Computed values

Formula & Case & Functional & Remark & log10 uptake rate on Ru(0001) minus log10 uptake rate on HfO2 at 150 °C & log10 uptake rate on Ru(0001) minus log10 uptake rate on HfO2 at 250 °C \\
\hline
bare Ru(0001) surface relative to amorphous HfO2 with 6.7 OH nm⁻² & initial uptake of (cyclopentadienyl)tris(dimethylamido)hafnium after the inhibitor (dimethylamino)trimethylsilane (100 Pa; a layer with a one-molecule gap in each cell wherever it stays), gas-phase precursor at a pressure of 10 Pa & transition-state theory on rev-vdW-DF2//r2SCAN+rVV10 (no better than guessing on published processes) & this method missed its lab check on sticking probabilities; first steps on ideal surfaces, not a film's selectivity; one patch of a glass that a learned potential made; this approach missed its lab check on selectivity; uptake on HfO2 is rough & 10.7 & 10.8 \\